Calculated properties

K₂B₄BiPO₁₂ (space group P1̄)
functional: r2SCAN
energy of mixing from KB2BiO6 and KB2PO6 in the R-3 structure: 24.41 meV/atom